DFT results

dissociative ionization of gas-phase SbOF<sub>2</sub> by electron impact to give SbF<sub>2</sub>⁺ + O + 2e⁻ by ωB97M-V//ωB97X-D3(BJ) (remark: not checked against measurements) → thermochemical threshold energy at 0 K 11.81 eV
loss of H⁻ from IrH<sub>3</sub> on gas-phase electron attachment to leave neutral IrH<sub>2</sub> by r2SCAN-D4//ωB97X-D3(BJ) (remark: not checked against measurements) → thermochemical threshold energy at 0 K 2.52 eV